{"formula": "Sr5YIn6", "sg": "Immm", "xc": "DFT (r2SCAN)", "color coordinate L*": 81, "CIELAB a*": 1, "CIE 1976 b* coordinate": -1, "C* (CIELAB color)": 1}
{"formula": "Sc6Ni2Ge", "sg": "Immm", "xc": "DFT (r2SCAN)", "color coordinate L*": 76, "CIELAB a*": 0.00, "CIE 1976 b* coordinate": 3, "C* (CIELAB color)": 3}